substitutional Cu on the Ru site in amorphous Ru72B28, site-averaged by DFT-r2SCAN (remark: not checked against measurements; a learned potential made the glass) → E_sub (vs. bulk Cu and bulk Ru) 0.22 eV
substitutional Ag at a site 4.4 Å below the W(110) surface by RPBE on rescaled rev-vdW-DF2 geometries (remark: the same calculation in rev-vdW-DF2 missed its lab check on pure metals) → formation energy of substitutional Ag on the W site (referenced to the elemental solids) 2.50 eV
substitutional H on one Si site 4.6 Å below the Si-terminated NiSi2(111) surface, H sits at the side of the vacancy, whose formation is included by rev-vdW-DF2 (remark: this method missed its lab check on pure metals) → substitution energy (H taken from gaseous ½ H2, Si returned to solid Si) 1.05 eV
substitutional Ti at a site 2.2 Å below the Rh(111) surface by rev-vdW-DF2 (remark: this method missed its lab check on pure metals) → formation energy of substitutional Ti on the Rh site (referenced to the elemental solids) -2.95 eV, energy of segregation from the corresponding site 4.3 Å deep to this site (negative if favorable) -0.56 eV
substitutional Ru on one Si site 1.9 Å below the Si-terminated TaSi2(10-12) surface by RPBE on rescaled rev-vdW-DF2 geometries (remark: the same calculation in rev-vdW-DF2 missed its lab check on pure metals) → formation energy of substitutional Ru on the Si site (referenced to the elemental solids) 1.07 eV, energy of segregation from the corresponding site 4.2 Å deep to this site (negative if favorable) -0.49 eV
Ge in place of one Al atom in the top plane of the Al/Rh-terminated RhAl(110) surface by BEEF-vdW on rescaled rev-vdW-DF2 geometries (remark: the same calculation in rev-vdW-DF2 missed its lab check on pure metals) → formation energy of substitutional Ge on the Al site (referenced to the elemental solids) 0.36 eV, energy of segregation from the corresponding site 4.3 Å deep to this site (negative if favorable) -1.24 eV
substitutional P on the Si site 2.3 Å below the Mo/Si-terminated (110) surface of tetragonal MoSi2 by RPBE on rescaled rev-vdW-DF2 geometries (remark: the same calculation in rev-vdW-DF2 missed its lab check on pure metals) → substitution energy of P for Si (P referenced to gas-phase PH3 minus 3/2 H2, Si to solid Si) 0.23 eV, energy of segregation from the corresponding site 4.5 Å deep to this site (negative if favorable) -0.10 eV
Sn substituting for one Si atom at a depth of 2.6 Å in Si-terminated RhSi(011) (MnP structure), indexed with b < a < c by r²SCAN+rVV10 on rescaled rev-vdW-DF2 geometries (remark: the same calculation in rev-vdW-DF2 missed its lab check on pure metals) → E_sub (Sn replacing Si, solid α-Sn and solid Si references) 1.35 eV, energy of segregation from the corresponding site 4.2 Å deep to this site (negative if favorable) -0.30 eV
substitutional F at a site 0.7 Å below the Mo(111) surface, fluorine relaxes away from the ideal site by rev-vdW-DF2 (remark: this method missed its lab check on pure metals) → substitutional formation energy E_f (μ_F from gaseous HF minus 1/2 H2, μ_Mo from bulk solid Mo) -0.09 eV, energy of segregation from the corresponding site 5.2 Å deep to this site (negative if favorable) -3.86 eV
substitutional In on one Si site 4.5 Å below the Si-terminated CoSi2(111) surface by RPBE on rescaled rev-vdW-DF2 geometries (remark: the same calculation in rev-vdW-DF2 missed its lab check on pure metals; the thin clean slab is slightly more stable with its upper planes slid) → substitution energy of In for Si (In referenced to gas-phase InH3 minus 3/2 H2, Si to solid Si) 0.34 eV, energy of segregation from the corresponding site 6.1 Å deep to this site (negative if favorable) 0.00 eV
substitutional Sn at the Si site 2.5 Å below the Ni/Si-terminated NiSi(111) surface, indexed with b < a < c by BEEF-vdW on rescaled rev-vdW-DF2 geometries (remark: the same calculation in rev-vdW-DF2 missed its lab check on pure metals) → E_sub (Sn replacing Si, solid α-Sn and solid Si references) 1.20 eV, energy of segregation from the corresponding site 4.9 Å deep to this site (negative if favorable) -0.04 eV
Sn_Ru in the outermost atomic layer of Ru(10-10) by BEEF-vdW on rescaled rev-vdW-DF2 geometries (remark: the same calculation in rev-vdW-DF2 missed its lab check on pure metals) → E_sub (Sn replacing Ru, solid α-Sn and solid Ru references) -1.72 eV, energy of segregation from the corresponding site 4.6 Å deep to this site (negative if favorable) -2.46 eV
Ge_Co in FM Co(0001) (site depth 1.9 Å) by r²SCAN+rVV10 on rescaled rev-vdW-DF2 geometries (remark: the same calculation in rev-vdW-DF2 missed its lab check on pure metals) → incorporation energy of Ge in place of Co with respect to crystalline Ge and ferromagnetic crystalline Co 0.10 eV, energy of segregation from the corresponding site 4.0 Å deep to this site (negative if favorable) 0.24 eV
Sn substituting for one Al atom in the top layer of Al/Co-terminated CoAl(110) by RPBE on rescaled rev-vdW-DF2 geometries (remark: the same calculation in rev-vdW-DF2 missed its lab check on pure metals; run without spin, though it may be magnetic) → E_sub (Sn replacing Al, solid α-Sn and solid Al references) 0.00 eV, energy of segregation from the corresponding site 4.1 Å deep to this site (negative if favorable) -1.97 eV
Al-terminated γ-TiAl(110) with one Al atom replaced by Ru at a depth of 2.7 Å, Miller indices in the 4-atom cell setting by r²SCAN+rVV10 on rescaled rev-vdW-DF2 geometries (remark: the same calculation in rev-vdW-DF2 missed its lab check on pure metals; the slab may have a lower magnetic state) → formation energy of substitutional Ru on the Al site (referenced to the elemental solids) -0.13 eV, energy of segregation from the corresponding site 5.5 Å deep to this site (negative if favorable) -0.01 eV
substitutional B at the Si site 4.4 Å below the Co/Si-terminated CoSi(100) surface by rev-vdW-DF2 (remark: this method missed its lab check on pure metals; the clean slab may be magnetic) → substitution energy of B for Si (B referenced to gas-phase BH3 minus 3/2 H2, Si to solid Si) 0.39 eV
substitutional Zn at a site 4.6 Å below the Nb(110) surface by rev-vdW-DF2 (remark: this method missed its lab check on pure metals) → formation energy of substitutional Zn on the Nb site (referenced to the elemental solids) 0.02 eV
single N_Ir defect on a site 0.7 Å under the stepped (211) surface of Ir, nitrogen relaxes away from the ideal site by RPBE on rescaled rev-vdW-DF2 geometries (remark: the same calculation in rev-vdW-DF2 missed its lab check on pure metals; metastable, as the impurity lies over 1 eV lower away from the site) → substitution energy of N for Ir (N referenced to gas-phase NH3 minus 3/2 H2, Ir to solid Ir) 2.65 eV, energy of segregation from the corresponding site 4.6 Å deep to this site (negative if favorable) -2.10 eV
I in place of one Cu atom 1.8 Å below the Cu(100) surface by RPBE on rescaled rev-vdW-DF2 geometries (remark: the same calculation in rev-vdW-DF2 missed its lab check on pure metals; metastable, as the impurity lies over 1 eV lower away from the site) → substitutional formation energy E_f (μ_I from gaseous HI minus 1/2 H2, μ_Cu from bulk solid Cu) 2.83 eV, energy of segregation from the corresponding site 5.4 Å deep to this site (negative if favorable) 0.15 eV
Hf_Ti in the outermost atomic layer of Ti(0001) by RPBE on rescaled rev-vdW-DF2 geometries (remark: the same calculation in rev-vdW-DF2 missed its lab check on pure metals; magnetic, but relaxed without spin) → formation energy of substitutional Hf on the Ti site (referenced to the elemental solids) 0.01 eV
substitutional F at the Ni site 4.3 Å below the Al-terminated NiAl(100) surface, fluorine relaxes away from the ideal site by r²SCAN+rVV10 on rescaled rev-vdW-DF2 geometries (remark: the same calculation in rev-vdW-DF2 missed its lab check on pure metals; the clean slab may be magnetic) → energy to replace nickel with fluorine, using ferromagnetic solid nickel and gas-phase HF minus ½ H2 as reservoirs 1.63 eV
Ru in place of one Si atom in the top plane of the Si-terminated tetragonal WSi2(112) surface, Ru relaxes off the site by BEEF-vdW on rescaled rev-vdW-DF2 geometries (remark: the same calculation in rev-vdW-DF2 missed its lab check on pure metals) → formation energy of substitutional Ru on the Si site (referenced to the elemental solids) 1.09 eV, energy of segregation from the corresponding site 4.4 Å deep to this site (negative if favorable) -1.29 eV
substitutional Mo on the Ru site in amorphous Ru50Zr50, site-averaged by RPBE on r²SCAN geometries (remark: not checked against measurements; a learned potential made the glass) → E_sub (vs. bulk Mo and bulk Ru) 1.20 eV
Sn in place of one Ta atom 2.2 Å below the Ta(110) surface by RPBE on rescaled rev-vdW-DF2 geometries (remark: the same calculation in rev-vdW-DF2 missed its lab check on pure metals) → E_sub (Sn replacing Ta, solid α-Sn and solid Ta references) 0.46 eV, energy of segregation from the corresponding site 4.6 Å deep to this site (negative if favorable) 0.53 eV